First-principles data

crystal, symmetry, functional, remark, excess enthalpy over a mechanical mixture of Fm-3m HfC and Fm-3m NbC [meV atom⁻¹]
HfNbC2, "P4/mmm, No. 123", PBEsol, doubtful, -6.973